Calculations on antipolar orthorhombic (Pbca) ZrO2 with uncompensated vacancies on 3.12% of the O sites (stress-free, Zr32O62 cell) with r²SCAN+rVV10 yield a mean Bader net atomic charge on zirconium of 2.61 e and a mean Bader net atomic charge on oxygen of -1.35 e.